DFT results

Crystal; Space group; System; Functional; Remark; Result
Ca2Ir2InSn3; Cm; -; PET-OMat-S (machine-learned potential); -; "Hill shear modulus 30.00 GPa; Young's modulus E in the Hill approximation 79.04 GPa; ν_VRH 0.317; polycrystalline longitudinal sound velocity 3.634 km s⁻¹; isotropic aggregate VS 1.879 km s⁻¹; Debye temperature derived from elastic moduli 220.7 K"
NbAgCs₂S₄; Fddd; (010) face, 7.0 Å film; HSE06; -; EA 2.10 eV
NbZr₂Se₆; C2/m; atomically thin sheet, 2 layers; rVV10; -; DOS near EF (about ±0.2 eV) 0.404 states/eV per atom
ZrSrPI; R3m; (112̄0) face, 8.1 Å film; rMS-RPBEl; -; ionization energy 2.09 eV
Fe₂Ba₃O₅Te; P4/mmm; neutral iron vacancy, 33-atom cell; PBEsol+DMFT; not the ground state; "largest screened d-shell local moment in the paramagnetic phase 4.591 μB; largest instantaneous d-shell magnetic moment 4.635 μB"
ZrScSr₂O₆; P2₁/c; -; r²SCAN; -; closest atom–atom distance 2.087 Å
CdSrBaAs₂; Cmc2₁; (010) face, 8.7 Å film; HSE06; -; ionization energy 2.92 eV
Cu₄ZrMg₃; R3̄m; -; EAM (force field); -; "Hill shear modulus 24.95 GPa; Young's modulus E in the Hill approximation 68.22 GPa; C11 133.2 GPa; C12 69.75 GPa; C13 51.16 GPa; C33 160.0 GPa"
filled skutterudite Ru₄ThP₁₂; -; neutral ruthenium vacancy, 34-atom cell; r²SCAN; -; "mean radial shift ⟨Δr⟩ of the defect's first neighbours (negative if inward) 0.022 Å; largest displacement of a host atom 0.089 Å"
TlBaSb; P6₃mc; (101̄0) face, 12.6 Å film; HSE06; -; EA 2.71 eV
NiPd3Si4; I4mm; -; PBEsol; -; calculated energy band gap 0.00 eV
Cu₇Ag₂; P3̄1m; neutral copper vacancy (next to 6 Ag and 6 Cu), 27-atom cell, Ag-rich; HSE06; doubtful: it includes the strain energy of another functional's geometry; energy of formation 0.59 eV
GaTi₃; Pmmn; (001) face, 10.2 Å film; PET-OMat-S (machine-learned potential); -; γ_surf 1.66 J/m2
InAu₂La₃Mg₃; P6̄2m; (101̄0) face, 6.5 Å film; r²SCAN+SOC; -; DOS near EF (about ±0.2 eV) 0.976 states/eV per atom
AgKC₂; P4/mmm; -; mBJ; -; calculated energy band gap 3.07 eV
VS; Pnma; (010) surface, 6.3 Å film; HISS; doubtful: this k-mesh is coarse for a metal; work function 4.56 eV
NaICl₂; R3̄m; neutral chlorine vacancy, 28-atom cell, from the pure elements; MACE-MPA-0 (machine-learned potential); -; energy of formation 1.43 eV
orthorhombic perovskite lanthanum gallate; -; mercury-for-gallium substitution, 1 in 8; PBEsol; -; "total spin magnetic moment of the cell 1 μB; maximum local spin moment 0.222 μB"
PdPt₃Ca₂Si₄; C222; neutral interstitial silicon, 30-atom cell; PBEsol; -; DOS near EF (about ±0.4 eV) 0.372 states/eV per atom
Zn₅Mn₂; -; slab cut parallel to the (001) plane, about 10 Å thick ({11-23} on the underlying hexagonal axes), with Cr for the outermost Mn; PBEsol; -; "DOS near EF (about ±0.2 eV) 0.552 states/eV per atom; spin polarisation near the Fermi level -21.61 %; maximum local spin moment 3.803 μB"
Nb5S2; P-1; neutral Nb vacancy (4-fold site), 28-atom cell, S-rich; HSE06; doubtful: it includes the strain energy of another functional's geometry; energy of formation 0.98 eV
Pt₄SeS₃; Pm3̄m; -; PBEsol; -; "isotropic aggregate VS 1.677 km s⁻¹; Debye temperature derived from elastic moduli 224.5 K"
Co2Pd6Ni; Fmmm; (100) surface, 7.6 Å film; r²SCAN; -; total magnetic moment per atom 0.79 μ_B/atom
TlNa₂As; P2₁/m; -; HSE06; -; "cell length a 6.467 Å; unit-cell edge length b 4.481 Å; unit cell dimension c 7.916 Å; crystal density 5.091 g/cm^3; average nearest-neighbour interatomic distance 2.964 Å; β (conventional cell) 112.3 degrees"
LiNbOsSn; F-43m; Al substituting for Sn, 25% Al; HSE06; -; "calculated largest spacing between adjacent energy levels near the Fermi level 0.557 eV; calculated energy gap between occupied and unoccupied states 0.000 eV"
SnNa₂I₃Cl; Amm2; -; PBEsol; -; volume per atom 34.9 Å3/atom
Mo₅WN₃; P3m1; neutral tungsten vacancy, 36-atom cell, from the pure elements; HSE06; doubtful: it includes the strain energy of another functional's geometry; energy of formation 2.01 eV
K3CrO8; I-42m; neutral Li interstitial, 24-atom cell, from the pure elements; PBEsol; doubtful: the cell isn't fully relaxed; energy of formation -0.41 eV
In₄TeS; C2/m; -; PBEsol; -; calculated energy band gap 0.00 eV
silver aluminate; I4̄2d; (110) face, 10.5 Å film; PBEsol; -; ionization energy 6.09 eV
Co₂LiO₄; Fd3̄m; neutral cobalt-on-lithium antisite, 28-atom cell; BEEF-vdW; -; "DOS near EF (about ±0.4 eV) 0.749 states/eV per atom; spin polarisation near the Fermi level -42.86 %; total spin magnetic moment of the cell 5.947 μB; maximum local spin moment 2.502 μB"
CsO₃Cl; R3m; (112̄0) face, 9.5 Å film; r²SCAN; -; ionization energy 6.65 eV